Q: What does vdW-DF2 give for Fe(CO)<sub>5</sub>(ads) on clean Cu(111) (coverage 1.14 per nm², reacted: split into FeC4O4 (on Cu) and CO (on Cu), 1 Fe-C bond opened) (remark: the same calculation in r2SCAN+rVV10 missed its lab check; other products may be lower)?
A: The reactive adsorption energy relative to the gas-phase molecule (negative = exothermic) is -0.35 eV.

Q: What does RPBE ΔSCF on r²SCAN+rVV10 geometries give for a C atom (in C5H5; bonded to H and 2 C, and to 2 W of the surface) of the adsorbed product of the step RuCp2 → Ru(C5H5)* + C5H5* on bare W(110) (coverage 0.88 per nm²) (remark: its lab check passed, but had no case like this; the product may have lower forms)?
A: The C 1s binding energy (referenced to the Fermi level, calibrated to one measured line) is 284.30 eV.